Computed values

r2SCAN predicts that A15 Cr3Pt (Pm-3n, No. 223) (at 2.5 GPa) has a density of states within about 0.2 eV of the Fermi level of 1.388 states/eV per atom.

DD-r2SCANH predicts that SiH3F (P2_1/c, No. 14) (sheared by +1.5% between the [001] and [010] axes) has a calculated band gap of 10.52 eV.

r2SCAN predicts that BiInSb2Te6 (Imm2) has a density of states within about 0.2 eV of the Fermi level of 0.440 states/eV per atom.

r2SCAN predicts that Hf3Te (I-4, No. 82) has an elastic constant C33 of 211.7 GPa, an elastic constant C44 of 33.15 GPa, a Poisson's ratio (Hill average) of 0.342, a longitudinal speed of sound in a polycrystal of 3.789 km/s, a transverse speed of sound in a polycrystal of 1.858 km/s and an elastic Debye temperature of 221.7 K.